Computed values

We ran DFT-PBE on Ga5AlN6 (space group P3m1) and found that its lattice constant a is 3.203 Å, its lattice constant c is 15.63 Å, its density is 5.496 g/cm³ and its mean distance to the nearest neighbour is 1.950 Å.
We ran DFT-PBE on YScGaN3 (space group P3m1) and found that its lowest optical phonon at the zone centre (negative if imaginary) is 82.06 cm⁻¹, its mean electronic relative permittivity is 9.694 and its long-wavelength refractive index (mean over directions) is 3.114.